Computed values

crystal & space group & case & method & result \\
\hline
trigonal Zr₇B₂N₆ & No. 164 & - & r²SCAN & shear modulus G 167 GPa; Young's modulus 412 GPa \\
tetragonal CaAg₄Al₈Si & No. 99 & - & r²SCAN & magnetic moment 0.00 μB per atom \\
orthorhombic K₂SnCl₂F₂ & No. 62 & - & DD-r2SCANH with spin-orbit coupling & energy by which the lowest direct gap exceeds the band gap with the DD-r2SCANH functional 0.07 eV \\
cubic NiMn₃N₄ & No. 221 & (211) surface & r²SCAN & E_surf 1.80 J m⁻² \\